{"compound": "CoSiTi", "space_group": "P-62m, no. 189", "method": "r2SCAN meta-GGA", "reflectance at 450 nm [%]": 54, "reflectance at 550 nm [%]": 56, "reflectance at 633 nm [%]": 56, "reflectance at 650 nm [%]": 56}
{"compound": "Ag₄AuSb", "space_group": "Pm, no. 6", "method": "r2SCAN meta-GGA", "reflectance at 450 nm [%]": 62, "reflectance at 550 nm [%]": 71, "reflectance at 633 nm [%]": 71, "reflectance at 650 nm [%]": 72}